crystal, system, method, remark, result
"adsorbed C2H6 on the NH-terminated TiN(111) surface, with NH groups occupying all of the next N positions", "intact molecule, surface coverage 1.08 nm^-2", r²SCAN+rVV10, an idealized termination, "distortion energy of the surface on adsorption 0.00 eV; distortion energy of the adsorbate, E_dist,ads 0.00 eV; interaction term of the adsorption energy, with adsorbate and surface in their deformed geometries -0.23 eV; nonlocal correlation contribution to the adsorption energy (dispersion) -0.17 eV"
isolated system of one neutral cadmium atom and one neutral tin atom, "lowest-energy state found, zero impact parameter, as a function of c.m. collision energy", scalar-relativistic CCSD(T), not checked against measurements, distance of closest approach r_0 at E = 1 eV 2.207 Å; distance of closest approach r_0 at E = 3 eV 2.028 Å; distance of closest approach r_0 at E = 10 eV 1.771 Å; distance of closest approach r_0 at E = 30 eV 1.515 Å; distance of closest approach r_0 at E = 100 eV 1.238 Å; distance of closest approach r_0 at E = 300 eV 0.982 Å
bare Cu(111), "full inhibitor layer of diethyl sulfide (bound by Et2S → C4H9S* + ½ H2), 1.48 nm² cell, 2.7 molecules per nm²", rev-vdW-DF2//r²SCAN+rVV10, r2SCAN+rVV10 missed its lab check on layers' densities and losses; the full layer is unfavourable at 200 °C and 100 Pa, mean energy of reaction per molecule -0.01 eV; reaction energy of re-inserting the least stable molecule into the layer 0.07 eV
amorphous SiO2 film surface with an areal OH density of 4.1/nm², "trimethylindium adsorbed, in-plane cell area 1.45 nm²", transition-state theory on r²SCAN+rVV10, not checked against measurements; one patch of a glass that a learned potential made; the slab has a lower form, Arrhenius activation energy of molecular desorption at 250 °C 0.73 eV; log10 of the prefactor of molecular desorption in s⁻¹ at 250 °C 17.9; base-10 logarithm of the rate constant for desorption of the intact molecule in s⁻¹ at 150 °C 9.2; base-10 logarithm of the rate constant for desorption of the intact molecule in s⁻¹ at 250 °C 10.9; base-10 logarithm of the rate constant for desorption of the intact molecule in s⁻¹ at 350 °C 12.0; base-10 logarithm of the rate constant for desorption of the intact molecule in s⁻¹ at 450 °C 12.8
dissociation of adsorbed C2H5 into adsorbed C2H4 and H on Co(0001), -, optB88-vdW//rev-vdW-DF2, not checked against measurements, "energy change of the surface reaction, each species adsorbed on its own -0.32 eV"
wurtzite InN, "Co_i, atoms exchanged with reservoirs of the pure elements", r²SCAN with HSE06 band edges, an unsure finite-size correction; a lower state may be missing; not checked against measurements, formation energy for E_F in the middle of the band gap 1.01 eV; thermodynamically stable charge state at E_F = E_VBM + E_g/2 2 e
gas-phase reaction LaH3 + NH3 → LaH2(NH2) + H2, -, r²SCAN-D4//PBE0-D3(BJ), not checked against measurements, ΔrH(298 K) -111.5 kJ/mol
"Te-doped t-Hf0.5Zr0.5O2 (P42/nmc, 12.5% Te on cation sites)", "cell and ions relaxed to zero stress, single Hf14Zr14Te4O64 SQS cell", HSE06, "the same calculation in r2SCAN+rVV10 missed its lab check; the tetragonal cell is distorted, and is tetragonal only on average; the cell is held, and may deform if free; functionals disagree widely", mean static relative permittivity at constant strain 28.2; smallest principal value of ε_r^S (static) 21.5; intermediate principal value of the clamped static dielectric tensor 27.6; largest principal static dielectric constant at fixed strain 35.4